Calculated properties

cubic magnesium oxide (Fm-3m), nearest-neighbor B$_{\mathrm{Mg}}$–F$_{\mathrm{O}}$ pair, charge +1, spin 1/2, about Cs symmetry, nucleus: Mg with 6 O at 2.04 to 2.11 Å and 1 B at 2.54 Å, 2.54 Å from the atom with the most spin, mean of 2 alike | PBEsol on HSE06 geometries | e²qQ/h for ²⁵Mg -1.05 MHz | Voronoi atomic spin population ρ 0.008 electrons